aluminum antimonate (space group I41md), (100) slab, outermost layer O, subsurface AlSbO2, from the bulk band edges / HSE06 / ionization potential 9.09 eV
As2Se2S (space group C2/m), (100) surface, ending in Se over As, from the bulk band edges / HSE06 / ionization potential 5.48 eV
ClO3PbV (space group Pnma), (001) slab, outermost layer O, subsurface PbO2, from the bulk band edges / HSE06 / ionization potential 8.07 eV
In2P6Sr5 (space group Pbam), (010) slab, outermost layer a half-occupied layer of Sr, subsurface Sr and P, from the bulk band edges / r2SCAN+rVV10 / ionization potential 2.54 eV
Ca3AsN (space group Pnma), (100) surface, ending in Ca over CaAsN, from the bulk band edges / HSE06 / ionization potential 2.10 eV
CaIrO3-type magnesium metagermanate, (001) slab, outermost layer MgO, subsurface O, from the bulk band edges / r2SCAN / ionization potential 6.79 eV
AgHgPS4 (space group Pc), (10-1) slab, outermost layer S, subsurface 2 S, from the bulk band edges / HSE06 / ionization potential 6.91 eV
AsErOZn (space group P4/nmm), (102) slab, outermost layer ZnO, subsurface As, from the bulk band edges / HSE06 (remark: 4f levels left out) / ionization potential 4.42 eV